First-principles data

AlCr3B4 (space group Pmmm), [010] axis strained by +3%, remaining dimensions unchanged by r2SCAN -> density of electronic states g(E) within roughly 0.2 eV on either side of the Fermi level 0.432 states/eV per atom
L12 FeNi3, keeping the Ni3Al lattice by PBEsol -> density of electronic states g(E) within roughly 0.2 eV on either side of the Fermi level 0.767 states/eV per atom, avg. Fermi velocity vF 2.858 10⁵ m/s, spin polarization near EF -59.10 %, maximum local spin moment 2.862 μB, direction-averaged Drude plasma frequency 5.874 eV, orientationally averaged ρλ figure of merit 8.406 10⁻¹⁶ Ω m²; vs lab value: unstrained FeNi3 (Pm-3m): ordered moment 3 μB (for Fe, ordered alloy, approximate value, neutron scattering)